DFT results

When Ca8Gd15AuO32 (R-3m) is calculated with HSE06 hybrid DFT, the ΔHf is -3.15 eV atom⁻¹.
When Zn2Mn2GaRhO8 (P43212) is calculated with r2SCAN meta-GGA, the volume is 10.7 Å3/atom.
We ran r2SCAN meta-GGA on BaThTa4Si4C2 (P4/mmm) and found that its ΔHf is -0.55 eV atom⁻¹.
When FeIrO4 (Cmmm) is calculated with r2SCAN meta-GGA, the ΔHf is -1.19 eV atom⁻¹.